According to r²SCAN+U fit to orders, Ac2CoMnO6 (space group C2/m) has a magnon bandwidth by the fit to orders of 186 meV, a Curie-Weiss temperature by the fit to orders of 480 K and a spin-wave stiffness by the fit to orders of 157 meV Å².

According to r²SCAN+rVV10, AuTeBr7 (space group P-1) has a density of 5.05 g/cm³, an energy above competing phases of 20 meV/atom and a cohesive energy of 2.13 eV/atom.